Simulation summary

When Ta3VO10 (Pm) (P = 8 GPa) is calculated with PBE, the calculated band-gap energy is 0.70 eV. When B2NP (Pmm2) (at 1.5 GPa) is calculated with HSE06, the calculated band-gap energy is 0.69 eV. When Sc4O3S3 (P2/m) (P = 4 GPa) is calculated with r2SCAN+D3(BJ), the calculated band-gap energy is 0.29 eV. When Na3V6N11 (P4bm) is calculated with HSEsol, the calculated band-gap energy is 1.56 eV.